Formula; Space group; Functional; Remark; Mixing enthalpy with respect to Fm3̄m CoSi₂ and Fm3̄m PtSi₂ [meV per atom]
CoPtSi₄; #123; PET-OMat-S (machine-learned potential); doubtful: the cell and its end members may not have kept one structure; -27.88